First-principles data

HSE06@PBE run on bismuth sulphide (Bi₂S₃), two-dimensional crystal, same cell size and shape as Bi₂Se₃ finished: ionization energy = 6.9 eV
PBE run on tetragonal BaTiO3 in P4mm finished: theoretical band gap = 1.9 eV; vs lab value: band gap = 3.2 eV (undoped)
LDA run on trigonal ScInAlN₃ in P3m1 finished: elastic constant C13 = 109.8 GPa, elastic constant C33 = 459.1 GPa, elastic constant C44 = 119.2 GPa, Poisson's ratio (Hill average) = 0.252, longitudinal speed of sound in a polycrystal = 8.197 km/s, transverse speed of sound in a polycrystal = 4.721 km/s
MACE-MPA-0 (machine-learned potential) run on tetragonal PbAl₂HfO₆ in I-42m finished: volume = 11 Å³ per atom
LDA run on monoclinic Ba₈NBi₄F in C2/m, under uniaxial strain of +1% in the [001] direction finished: energy relative to the unstrained cell = 0.698 meV/atom, uniaxial stress, positive in tension = 0.622 GPa
PET-MAD-S 1.6 (machine-learned potential) run on monoclinic GeSi₃O₈ in C2, under biaxial strain of +4.5% in the (001) plane, other dimensions fixed finished: energy relative to the unstrained cell = 9.907 meV/atom, mean in-plane stress, positive in tension = 2.286 GPa
r2SCAN run on monoclinic Ge₃Si₅ in Cm, (100) plane strained biaxially by +3% finished: lattice constant a = 13.95 Å, lattice constant b = 4.020 Å, lattice constant c = 6.582 Å, density = 3.248 g/cm³, mean distance to the nearest neighbour = 2.394 Å, shortest distance from Si to its first shell of neighbours = 2.372 Å
PBE run on tetragonal SnCuPF in P4/mmm (remark: without LO-TO splitting) finished: highest zone-center phonon = 366 cm⁻¹
PET-MAD-S 1.6 (machine-learned potential) run on rhombohedral InAlSb₂ in R3m finished: volume = 32 Å³ per atom
PBE run on orthorhombic Pt₃Ni₃Al₂ in Pmmm, (001) plane strained biaxially by +0.8% finished: density of states within about 0.2 eV of the Fermi level = 0.752 states/eV per atom, spin polarisation near the Fermi level = -35.33 %, largest spin moment on one atom = 0.409 μB, energy relative to the unstrained cell = 1.108 meV/atom, mean in-plane stress, positive in tension = 1.819 GPa
PBE+D3 run on rhombohedral phosphorus(III) iodide (PI₃) in R-3 finished: formation energy = -0.4 eV per atom; vs lab value: PI3 (P63): formation enthalpy = -10.9 kcal/mol (298 K, relative to white phosphorus)
LDA run on monoclinic Sc₂AlIn₃N₆ in C2/m finished: hole mass (harmonic mean over directions) = 0.476 m_e
r2SCAN run on Hf3TiAl2C2 in P-3m1, P-3m1 order with 17% unlike pairs finished: volume = 16 Å³ per atom
r²SCAN+rVV10 run on tetragonal AuMnAs in P4/nmm (remark: not the ground state) finished: largest spin moment on one atom = 3.976 μB
PBEsol run on monoclinic Cd₂Al₃InSe₈ in C2 finished: electron effective mass = 0.16 electron masses
r2SCAN run on monoclinic Sc₃InAlN₅ in Cm, (100) plane strained biaxially by +3.6% finished: hole mass (harmonic mean over directions) = 0.588 m_e, mean in-plane stress, positive in tension = 13.59 GPa
PBE run on rhombohedral ScInGa₂O₆ in R3 finished: elastic constant C13 = 110.5 GPa, elastic constant C33 = 256.8 GPa, elastic constant C44 = 65.29 GPa, Poisson's ratio (Hill average) = 0.317, longitudinal speed of sound in a polycrystal = 6.885 km/s, transverse speed of sound in a polycrystal = 3.564 km/s
PET-OMAD-S (machine-learned potential) run on In2Al5As5Sb2 in R3m finished: shear modulus (Hill average) = 24.68 GPa, Young's modulus (Hill average) = 64.64 GPa
PBEsol run on ScCu2GaO4 in C2/m, on the lattice of ScCu2AlO4 finished: theoretical band gap = 1.5 eV
r2SCAN run on monoclinic Sn₃Ge₄Si₃ in Cm finished: shortest distance from Sn to its first shell of neighbours = 2.586 Å, longest distance from Sn to its first shell of neighbours = 2.655 Å
SevenNet-0 (machine-learned potential) run on tetragonal Sr₂HfSnO₆ in P4/m, uniaxially strained by +1.6% along [100], zero transverse strain finished: energy relative to the unstrained cell = 2.530 meV/atom, uniaxial stress, positive in tension = 3.631 GPa
LDA run on orthorhombic RuCo₂PtAl₄ in Cmmm, (001) plane strained biaxially by -1.5% finished: volume = 12 Å³ per atom
PBEsol run on SnGeTe2 in Cm, +3.6% shear strain between [001] and [010] (remark: doubtful) finished: longest distance from Sn to its first shell of neighbours = 3.282 Å
MACE-MPA-0 (machine-learned potential) run on tetragonal Ca₄SbAs in I4mm (remark: without LO-TO splitting) finished: highest zone-center phonon = 216 cm⁻¹